Simulation summary

trigonal In3P2Sb [P3m1, no. 156], Sb-site Sn (Sn(Sb)), 1/4 substitution by DFT-PBEsol (remark: doubtful: the moment doesn't fit the electron count, so bands are partly filled on this k-mesh) -> calculated HOMO-LUMO energy gap ΔEHL 0.000 eV
chalcopyrite silver indium selenide [I-42d, no. 122], neutral antisite Se on the Ag sublattice (Se(Ag)), supercell of 32 atoms by DFT-PBEsol -> calculated HOMO-LUMO energy gap ΔEHL 0.000 eV
triclinic InBi4SbTe9 [P1, no. 1], neutral Bi monovacancy (V(Bi)) (site 4 of 4), supercell of 30 atoms by PBE+D3 -> calculated HOMO-LUMO energy gap ΔEHL 0.000 eV
orthorhombic Na2RbBO3 [Pmmn, no. 59], O-site H (H(O)) (5-fold site), x_H = 8.33% by DFT-r2SCAN -> calculated HOMO-LUMO energy gap ΔEHL 0.000 eV
hexagonal graphite (carbon) by GFN1-xTB (tight binding) -> calculated HOMO-LUMO energy gap ΔEHL 0.000 eV
orthorhombic SiSn [Imm2, no. 44], (001) biaxial strain, ε∥ = -1.2% by DFT-PBEsol -> calculated HOMO-LUMO energy gap ΔEHL 0.000 eV
BiAsSeTe2 [R3m], P substituting for Se, 25% P by LDA (VWN) -> calculated HOMO-LUMO energy gap ΔEHL 0.000 eV
Ga3AlP3Sb [P3m1] by HSEsol -> calculated HOMO-LUMO energy gap ΔEHL 0.167 eV
gallium antimonide-I by PBEsol+D3(BJ) -> calculated HOMO-LUMO energy gap ΔEHL 0.064 eV
HgS [P63mc], Bi substituting for S (site 1 of 2), under +0.75% of biaxial strain in the (0001) plane, 1 in 16 by DFT-PBEsol (remark: doubtful: the moment doesn't fit the electron count, so bands are partly filled on this k-mesh) -> calculated HOMO-LUMO energy gap ΔEHL 0.000 eV
cobalt aluminate spinel by DFT-PBE -> calculated HOMO-LUMO energy gap ΔEHL 1.326 eV
W2MoSi6 [C222], neutral H interstitial, 36-atom cell by mBJ -> calculated HOMO-LUMO energy gap ΔEHL 0.000 eV
monoclinic silicon carbide (SiC) [C2/m, no. 12], C-site B (B(C)), 1/14 substitution by PBE+D4 -> calculated HOMO-LUMO energy gap ΔEHL 0.000 eV
monoclinic AlIn3Sb2As2 [C2, no. 5] by DFT-PBEsol -> calculated HOMO-LUMO energy gap ΔEHL 0.041 eV
trigonal InCu2ScO4 [P-3m1, no. 164], O-site N (N(O)) (site 2 of 2), x_N = 25% by DFT-PBE -> calculated HOMO-LUMO energy gap ΔEHL 0.000 eV
half-Heusler LuNiBi [F-43m], neutral Bi vacancy, 24-atom cell by DFT-PBE -> calculated HOMO-LUMO energy gap ΔEHL 0.000 eV
rhombohedral chromium silicon telluride (CrSiTe3) [R-3, no. 148], Si-site Al (Al(Si)), 1/6 substitution by PBE+rVV10L+U (remark: doubtful: the moment doesn't fit the electron count, so bands are partly filled on this k-mesh) -> calculated HOMO-LUMO energy gap ΔEHL 0.000 eV
PbGeC2 [P3m1], neutral Pb vacancy (site 1 of 2), 32-atom cell by DFT-PBEsol -> calculated HOMO-LUMO energy gap ΔEHL 0.000 eV
2H-tungsten disulfide, W-site vanadium, doped at 1 in 8, biaxially strained by +4.5% in the (0001) plane by PBE+D3(BJ) -> calculated HOMO-LUMO energy gap ΔEHL 0.000 eV
monoclinic ZnHg2Cd5Se8 [Cm, no. 8], Se-site I (I(Se)) (site 2 of 8), x_I = 12.5% by DFT (LDA) -> calculated HOMO-LUMO energy gap ΔEHL 0.000 eV
CuAu-ordered Ga2SbAs [P-4m2], neutral As-on-Ga antisite, 32-atom cell by DFT-PBE -> calculated HOMO-LUMO energy gap ΔEHL 0.000 eV
orthorhombic Zn2CdMgO4 [Amm2, no. 38], Cd-site Ag (Ag(Cd)), 1/4 substitution by MS2 -> calculated HOMO-LUMO energy gap ΔEHL 0.507 eV
monoclinic GaIn4As2Sb3 [Cm, no. 8], In-site Al (Al(In)) (site 3 of 4), 1/12 substitution by AM05 -> calculated HOMO-LUMO energy gap ΔEHL 0.000 eV
orthorhombic Ga3InN4 [Amm2, no. 38], neutral In monovacancy (V(In)), -0.5% equibiaxial strain in (010) ∥ cubic {110}, supercell size: 32 atoms by DFT-PBE -> calculated HOMO-LUMO energy gap ΔEHL 0.077 eV